Computed values

We ran r2SCAN meta-GGA on the $\mathrm{Be_{Ga}}$–$\mathrm{Te_{Sb}}$ center in GaSb (charge 0, C3v symmetry) and found that its mean distance from Be to 3 Sb neighbours (for the defect's Be, 64-site cell, one k-point) is 2.482 Å and its net spin moment is 0 μB.